Calculated properties

| Compound | Symmetry | System | Theory | Remark | E_form [eV] |
|---|---|---|---|---|---|
| MnS2O6F2 | P-3, no. 147 | neutral Cu in an interstitial position, 33-atom supercell, elemental reference states | GAM | doubtful: it includes the strain energy of another functional's geometry | 2.3 |
| Sc2MnPt9 | P4/mmm | neutral Pt vacancy (site 4 of 4), 24-atom cell, from the pure elements | DFT-r2SCAN | - | 1.6 |
| V2HfSrO8 | P-3m1, no. 164 | neutral native vanadium interstitial, 36-atom supercell, elemental reference states | DFT-PBEsol | - | 2.2 |
| Cu6PdPt | P4/mmm, no. 123 | neutral Cu-on-Pd antisite, 32-atom supercell, elemental reference states | PET-OMat-S (machine-learned potential) | - | 0.4 |
| SnPd2Se3 | P-3, no. 147 | neutral Se monovacancy, 36-atom supercell, elemental reference states | mBEEF | doubtful: it includes the strain energy of another functional's geometry | 1.0 |
| HfInAgS4 | Imma, no. 74 | neutral Ag-on-Hf antisite, 56-atom supercell, elemental reference states | SevenNet-l3i5 (machine-learned potential) | - | 5.5 |
| GaCsSe2 | C2/c, no. 15 | neutral Ga monovacancy, 32-atom supercell, elemental reference states | r2SCAN+D3(BJ) | - | 3.9 |
| MoSi | P4/nmm, no. 129 | neutral H in an interstitial position, supercell size: 32 atoms, chemical potential limit: Mo-rich | DFT-HSE06 | doubtful: it includes the strain energy of another functional's geometry | 0.4 |
| PtRh9Ir2 | P4/mmm, no. 123 | neutral H in an interstitial position, 48-atom supercell, elemental reference states | DFT-HSE06 | doubtful: it includes the strain energy of another functional's geometry | 0.2 |
| VFeO4-IV | - | neutral Fe monovacancy, 24-atom supercell, elemental reference states | r2SCAN+rVV10 | not the ground state; doubtful: it includes the strain energy of another functional's geometry | 6.4 |
| Sn3ZnIr4Sr2 | P-4m2, no. 115 | neutral Sr monovacancy, 30-atom supercell, elemental reference states | PET-OMAD-S (machine-learned potential) | - | 3.6 |
| CuRh3Sc4 | P4/mmm, no. 123 | neutral Cu monovacancy, 32-atom supercell, elemental reference states | DFT-HSE06 | doubtful: it includes the strain energy of another functional's geometry | 1.3 |
| HfRh2Ag | P4/mmm | neutral Ag vacancy, 32-atom cell, from the pure elements | r2SCAN+SOC | - | 1.8 |
| PdAg2O2 | C2/m, no. 12 | neutral Ag monovacancy, 35-atom supercell, elemental reference states | DFT-HSE06 | doubtful: it includes the strain energy of another functional's geometry | 1.2 |
| Al7Ni5Rh2 | P2/m, no. 10 | neutral Al monovacancy (site 1 of 4), 28-atom supercell, elemental reference states | r2SCAN+rVV10 | doubtful: it includes the strain energy of another functional's geometry | 2.9 |
| AlPd7 | Fm-3m, no. 225 | neutral Pd monovacancy (next to 12 Pd), supercell size: 32 atoms, chemical potential limit: Al-rich | MACE-MPA-0 (machine-learned potential) | - | 1.1 |